Calculated properties

According to r2SCAN, a perfect crystal of L12 Al3Sc (pulled normal to (210) at 0 K with the lateral lattice held and no shear, in its smallest cell, which allows no slip, tension positive) has a normal stress at 32.25% strain of 17.1 GPa, a normal stress at 33% strain of 17.1 GPa, a normal stress at 36% strain of 16.9 GPa and a normal stress at 39% strain of 16.3 GPa. At the RPBE level, Cd occupying Al lattice sites at the Σ7 (321)[-111] symmetric tilt grain boundary in fcc Al (GB coverage of one Cd atom per 0.30 nm², uniaxial strain along the GB normal at 0 K with no lateral strain, 52-site bicrystal supercell, shortest dimension 4.9 Å, 14 Å between GBs, zero strain at the solute-free bicrystal length, positive in tension) shows a normal stress at 15.75% strain of 6.1 GPa, a normal stress at 18% strain of 4.6 GPa and a normal stress at 21% strain of 5.3 GPa. At the RPBE level, the Σ3 [1-10]-axis symmetric tilt grain boundary with (111) boundary plane in fcc Au (12-site bicrystal, 2.9 Å wide at its narrowest, GBs every 14 Å, 450 eV basis cutoff, strained along the GB normal at 0 K with lateral lattice constants fixed, ε = 0 at the pristine bicrystal length, positive = tensile) (remark: not fully relaxed) shows a normal stress at 15% strain of 5.9 GPa, a normal stress at 18% strain of 5.3 GPa and a normal stress at 21% strain of 5.4 GPa. At the RPBE level, the Σ3 (112)[1-10] symmetric tilt grain boundary in CsCl-type IrAl (pulled along its normal at 0 K with the lateral lattice held, 40-site bicrystal 4.2 Å across at its narrowest with boundaries 12 Å apart, 450 eV cutoff, strain counted from the clean bicrystal's length, tension positive) (remark: not fully relaxed) shows a normal stress at 14.25% strain of 17.9 GPa and a normal stress at 15% strain of 16.2 GPa.